Q: What does LAK on r²SCAN geometries give for a Zn atom (neighbours O at 1.94, 1.99, 2.01 and 2.09 Å; H at 2.18 Å; nearest metal Zn at 2.69 Å; 2.18 Å from the defect) at interstitial H (charge 0; as H on metal; nearest metals Zn at 1.9 Å, Zn at 2.2 Å, Zn at 2.7 Å, Zn at 2.7 Å and Zn at 2.9 Å) in amorphous InZnO_x (In/Zn = 1/3) (remark: a learned potential made the glass; this form is never the stable one in HSE06)?
A: The spin-up minus spin-down s-electron count in the atomic PAW sphere is -0.006 electrons, the p-projected spin density integrated over the atomic PAW sphere is -0.005 electrons and the n_d↑ − n_d↓ in the atom's PAW sphere is 0.013 electrons.

Q: What does DFT (LDA) give for wurtzite AlN doped with B (8.33% of all cation sites), with the dopants filling adjacent c-planes in sequence (Al₄₄B₄N₄₈ supercell, cell shape and volume relaxed to zero stress)?
A: The static dielectric constant in the c-plane, strain-clamped is 8.62 and the static dielectric constant parallel to c at constant strain, ε_∥^S is 9.75.

Task: estimate the RPBE//rev-vdW-DF2 result for Al(CH₃CH(CH₂)CH₃)2Cl* on γ-TiAl(110) with Al termination (remark: the same calculation in rev-vdW-DF2 missed its lab check; some starts fell apart, so it may be short-lived).
Answer: binding energy to the surface (negative if bound) -0.10 eV and formation energy referenced to solid Al and gas-phase CH₄, HCl and H₂ 5.15 eV

Task: estimate the r²SCAN+rVV10 result for (2,4-dimethylpentadienyl)(ethylcyclopentadienyl)ruthenium adsorbed on amorphous SiO2 with 4.1 Si-CH3 per nm² (coverage 0.69 per nm², intact) (remark: one small patch, and a learned potential made the glass).
Answer: surface preparation energy (distortion to the adsorption geometry) 0.03 eV, E_def(adsorbate) 0.02 eV, adsorbate-surface interaction energy relative to the deformed fragments -0.72 eV and adsorption energy contribution from nonlocal vdW correlation -0.54 eV

Task: estimate the RPA+rSE@PBEsol//r²SCAN+rVV10 result for H₂S on Si₀.₅Ge₀.₅(100) with Si–OH and Ge–H on every dimer, arranged on alternate sides of the row (non-dissociative adsorption, θ = 0.82 nm⁻²) (remark: not checked against measurements; one random arrangement of the alloy).
Answer: ΔE_ads (negative means binding) -0.43 eV

Task: estimate the PBE0-D3(BJ)//ωB97X-D3(BJ) result for gaseous Rh(Me-amd)2 (name: bis(N,N'-dimethylacetamidinato)rhodium) (remark: not checked against measurements; a ground state's spin is unsure).
Answer: adiabatic ionisation energy 6.20 eV

Q: What does r²SCAN ΔSCF on r²SCAN+rVV10 geometries give for a surface Ir atom (bonded to 9 Ir, and to S of the adsorbate; 0.1 Å above the adsorbate-free surface's top heavy atom; one of 3 alike) beside reacted SF4 (split into F3S (on Ir) and F (on Ir)) on pristine Ir(111) (adsorbate coverage of 0.98 per nm²) (remark: its lab check passed, but had no case like this; other products may be lower)?
A: The iridium 4f7/2 electron binding energy below the Fermi level after calibration against a single experimental peak is 60.42 eV, the iridium 4f7/2 core-electron binding energy shift (ΔCEBE) from the same level in the substrate is -0.39 eV, the initial-state contribution to the Ir 4f7/2 core-level shift relative to the substrate peak is -0.49 eV and the screening component of the substrate-referenced iridium 4f7/2 binding-energy shift is 0.10 eV.

Q: What does CCSD(T)//ωB97X-D3(BJ) give for the dissociation of TeI₂ into TeI and I in the gas phase (remark: not checked against measurements)?
A: The BDE(0 K) is 1.45 eV.

Q: What does HSE06-D3(BJ)//r²SCAN+rVV10 give for the etch step (*Si)GeHF2 + HF(g) → *SiH + GeHF3(g) (HF breaking the last Ge-Si back bond) on H-terminated Si(111) (one H per surface Si atom) (1.15 nm² surface cell) (remark: r2SCAN+rVV10 missed its lab check on barriers)?
A: The intrinsic activation barrier (referenced to the adsorbed reactants) is 2.05 eV, the saddle-point energy relative to the separated-reactant asymptote is 1.72 eV and the reverse barrier from the adsorbed products is 1.80 eV.

Q: What does r²SCAN-D4//ωB97X-D3(BJ) give for the post-reactive complex for TiF₄ + AlH₃ → TiHF₃ + AlH₂F (ligand exchange, gas phase) (singlet state) (remark: not checked against measurements)?
A: The enthalpy relative to the separated reactants at 298 K is -98.1 kJ/mol.

Task: estimate the r²SCAN molecular dynamics result for one impact of a neutral 25 eV Ar atom on single MoS₂ sheet (incidence ⊥ surface, two top-layer S atoms 1.44 and 1.89 Å off the incident axis, slab T = 0 K, depth from the top host atom (+ below, − above)) (remark: one trajectory, not a mean).
Answer: ΔE_pot(t = 682.7 fs) 7.07 eV

Q: What does HISS give for the (Sc_Hf–Hᵢ) defect complex in monoclinic hafnia (P2₁/c) (total magnetic moment 1 μB for q = -1 and 0 μB for q = -2) (remark: one charge is never the lowest (negative U); the pair isn't bound at some charges; one vibration describes it poorly; the carrier changes its orbital on the way; from an extrapolated curve; such barriers missed their lab check, and real ones can be far lower)?
A: The classical electron trapping barrier from configuration-coordinate potential energy curves, defect charge -1 before capture is 0.24 eV.

Task: estimate the r²SCAN+rVV10//rev-vdW-DF2 result for the dissociation of adsorbed CH₃CCCCH₃ into adsorbed CH₃CCCCH₂ and H on Mo(110) (remark: the same calculation in rev-vdW-DF2 missed its lab check).
Answer: reaction barrier measured from the adsorbed reactant 0.62 eV

Task: estimate the DFT-r2SCAN result for a Zn atom (bonded to 4 O; to 5 O without the defect; 3.07 Å from the defect) at an O vacancy (charge +2; the missing O was bonded to 1 In and 3 Zn; nearest metals Zn at 1.9 Å, In at 2.1 Å, Zn at 2.2 Å, Zn at 3.1 Å and Zn at 3.2 Å) in amorphous InZnO_x (In/Zn = 1/1) (remark: not checked against measurements; a learned potential made the glass; without the cell's charged background, about 0.2 eV higher per unit of positive charge; with the core hole its sign may differ).
Answer: initial-state chemical shift of the Zn 1s binding energy from its mean in the defect-free film 0.55 eV and Zn 1s binding energy shift in the initial-state approximation, relative to the same atom without the defect 0.33 eV

Task: estimate the DFT (LDA) result for Gd-doped zinc-blende Ga₀.₇₅Sc₀.₂₅N (16.7% of cations replaced) (zero stress, one Ga₂₈Sc₁₂Gd₈N₄₈ special quasirandom structure (SQS)) (remark: not checked against measurements).
Answer: energy referenced to the wurtzite polymorph 67.0 meV per formula unit

Q: What does ωB97M-V//ωB97X-D3(BJ) give for Nb(CH₃)₃Cl₂ + Si₂H₆ → NbH(CH₃)₂Cl₂ + CH₃SiH₂SiH₃ (gas-phase ligand exchange) (remark: not checked against measurements)?
A: The enthalpy barrier at 298 K with respect to the free reactants on the singlet potential energy surface is 109.3 kJ/mol.

Q: What does harmonic transition-state theory on rev-vdW-DF2 give for CNH* → NH* + C* on the Si-terminated (011) surface of MnP-type RhSi (b < a < c) (remark: this method missed its lab check on barriers; the barrier may be too low, as DFT didn't follow the whole path)?
A: The log10(k_f/s⁻¹) at 200 °C is -11.4, the log10(k_f/s⁻¹) at 300 °C is -7.1, the log10(k_f/s⁻¹) at 400 °C is -4.0 and the log10 of the reverse rate constant in s⁻¹ at 300 °C, per site at unit coverages is 4.2.

Task: estimate the r²SCAN+rVV10 result for Ta(NMe2)5 adsorbed on bare InP(110) (non-dissociative adsorption, θ = 0.68 nm⁻²).
Answer: surface preparation energy (distortion to the adsorption geometry) 0.30 eV, E_def(adsorbate) 1.80 eV, adsorbate-surface interaction energy relative to the deformed fragments -3.50 eV and adsorption energy contribution from nonlocal vdW correlation -0.93 eV

Q: What does harmonic transition-state theory on RPBE//rev-vdW-DF2 give for the elementary step MoF₅(ads) + Si(ads) → MoF₄(ads) + SiF(ads) on tetragonal MoSi₂(112) with Si termination (remark: the surface itself rearranges; further bonds break past the saddle)?
A: The log10 of the reverse rate constant in s⁻¹ at 300 °C, per site at unit coverages is 3.6.

Q: What does rev-vdW-DF2 give for CHCHCHCHCHCH adsorbed on the Cu(111) surface (remark: this method missed its lab check)?
A: The formation energy with CH₄(g) and H₂(g) as reference states is 7.75 eV.

Task: estimate the PBE0-D3(BJ) result for the gas-phase reaction HfCl3(OMe) → HfCl3 + OMe.
Answer: length of the Hf-O bond to the dissociating ligand before dissociation 1.860 Å, total bond order to the leaving ligand (Wiberg-Mayer analysis) 1.16, reciprocal of the compliance constant of the bond that breaks 502 N/m, q_Bader(leaving ligand) in the reactant -0.57 e and unrelaxed electronic dissociation energy 536 kJ/mol

Q: What does DFT-r2SCAN give for an O vacancy in amorphous InGaZnO4 (cooled at 270 K/ps) (168-atom sample no. 4) (remark: a learned potential made the glass; not checked against measurements)?
A: The all-O-site mean energy relative to the global minimum found, q = +2, each site only locally optimized is 1.96 eV and the standard deviation of the energy over all O sites at charge +2, each only locally relaxed is 0.74 eV.

Task: estimate the DFT-HSE06 result for Vac_Zn in wurtzite zinc(II) oxide (total magnetic moment 3 μB for q = +1 and 2 μB for q = 0) (remark: such values missed their lab check).
Answer: FWHM at 0 K of the luminescence from electron capture by a centre of charge +1 0.31 eV

Task: estimate the DFT-r2SCAN result for cleavage along the (111) plane of cubic nickel disilicide (Fm3̄m) (cubic fluorite phase, cleavage between two adjacent Si planes spaced 1.55 Å apart) (remark: not checked against measurements).
Answer: relaxed W_sep (1×1 cell, total for the two surfaces) 2.30 J/m^2, unrelaxed work of separation (both surfaces combined) 2.43 J/m^2, peak tensile stress in unrelaxed cleavage 24.7 GPa, critical opening δ_c at peak cohesive stress 0.39 Å and rigid separation energy per cut bond 0.38 eV